compound & space group & system & theory & result \\
\hline
4H-SiC & - & complex of a vacancy on the C sublattice and O replacing C, 4H polytype, charge -1, spin 1/2, on the hexagonal site of C and the quasi-cubic site of C, about Cs symmetry, nucleus: C with 4 Si at 1.86 to 1.93 Å, 3.91 Å from the atom with the most spin & DD-PBE0 on HSE06 geometries & isotropic ¹³C hyperfine coupling a 14.5 MHz; axial ¹³C hyperfine coupling b (A∥ = a + 2b) -0.15 MHz; net spin on the atom (in its Voronoi cell) 0.003 electrons \\
C & No. 227 & substitutional Cu dopant, charge -1, spin 1, about C2v symmetry, nucleus: C with 4 C at 1.53 to 1.55 Å, 3.93 Å from the atom with the most spin, mean of 2 alike & HSE06 & isotropic ¹³C hyperfine coupling a 13.5 MHz; axial ¹³C hyperfine coupling b (A∥ = a + 2b) 1.87 MHz; net spin on the atom (in its Voronoi cell) 0.028 electrons; net s spin on the atom (in its PAW sphere) 0.004 electrons; net p spin on the atom (in its PAW sphere) 0.017 electrons \\